With rev-vdW-DF2, we obtain for HfNbSe2Te2 [C2/m] a density of 7.397 g/cm3, a mean nearest-neighbour distance of 2.701 Å, a lattice constant a of 14.50 Å, a unit-cell edge length b of 3.660 Å, a lattice constant c of 6.386 Å and a cell angle beta (conventional cell) of 114.9 °. With PET-OMat-S (machine-learned potential), we obtain for Hf3PdCoCuAl3 [P-6] a bulk modulus B of 133 GPa.